GdSc₂ZnN (gadolinium scandium zinc nitride) [P4/mmm] by MACE-MPA-0 (machine-learned potential) -> volume 18.7 Å3/atom
IrNi5 [P-62m], -0.75% biaxial strain in the (0001) plane by PBEsol -> mean density of states in a window of roughly ±0.2 eV centred on EF 1.609 states/eV per atom, spin polarization near the Fermi level -49.37 %, maximum site-projected spin moment 0.682 Bohr magnetons, MAE (positive for easy axis) 0.516 meV atom⁻¹, magneto-crystalline anisotropy energy (MAE) per volume (positive values favour an easy axis) 7.509 MJ/m³, M_orb for the most magnetic atomic species -0.021 Bohr magnetons